DFT results

subsurface F migration toward the (111) surface of Mo, F coverage 9.7 nm⁻² (5 per cell), least strongly bound atom, lowest-energy site at depth 2.15–4.3 Å → lowest-energy subsurface site at depth ≤ 2.15 Å, others stay on the surface
functional: BEEF-vdW on rescaled rev-vdW-DF2 geometries
remark: not checked against measurements; metastable, as a structure with another adatom moved lies lower
overall barrier (without zero-point energy): 0.23 eV